Calculated properties

According to MS2, GaCuMg2Te4 (space group I-42m, no. 121) has a volume of 30.0 Å³/atom.
At the HSE06+D3 level, ScI3 (space group R-3) (+1.5% biaxial strain in the (0001) plane) shows a calculated band gap of 3.31 eV.
At the r2SCAN+D3(BJ) level, Ca2ZnSnN (space group P4/mmm) (on the lattice of Ca2MgSnN) shows a density of states within about 0.2 eV of the Fermi level of 0.503 states/eV per atom.
At the vdW-DF3-opt1 level, InAu2 (space group Cmcm, no. 63) (cell parameters taken from Li2In) shows a density of states within about 0.2 eV of the Fermi level of 0.272 states/eV per atom.